Calculated properties

Crystal, Symmetry, Case, Theory, Result
orthorhombic Be2PN3, Cmc21, (100) surface plane, r2SCAN, surface energy γ 1.7 J/m2
monoclinic Ba3YInSb4, P21/c, -, r2SCAN, volume 41 Å^3/atom
orthorhombic MnRu3, Pmmn, -, r2SCAN, bulk modulus B_0 240 GPa
monoclinic Sn2GeAs4, C2/m, without spin polarization, r2SCAN+rVV10, formation energy from the elements 0.0 eV/atom
Ni2HfO5, P-1, -, r2SCAN+U, calculated minimum direct band gap 1.07 eV
trigonal CaFeAlGe2, P3m1, -, r2SCAN, net spin moment 0.0 Bohr magnetons per atom
monoclinic NiFe2F8, C2, transition: Néel, "r2SCAN+U linear response, Monte Carlo", linear-response Néel temperature T_N 270 K
Be13C5N2, P-3m1, -, r2SCAN, net spin moment 0.0 Bohr magnetons per atom
tetragonal BaZn4O5, I-4, -, r2SCAN, crystal density 5.86 g/cm^3; decomposition energy (negative if stable) 71 meV atom⁻¹; E_coh per atom 4.00 eV/atom
MnCo3Ni4Ge4, Pnnm, -, r2SCAN, crystal density 8.88 g/cm^3; decomposition energy (negative if stable) 122 meV atom⁻¹; E_coh per atom 4.42 eV/atom; N(E_F) 0.46 per eV per atom
YSe2F, P21/c, -, r2SCAN+rVV10, volume 23 Å^3/atom
hexagonal Pr2RhPt3, P63/mmc, -, r2SCAN, crystal density 13.76 g/cm^3; decomposition energy (negative if stable) 54 meV atom⁻¹; N(E_F) 0.73 per eV per atom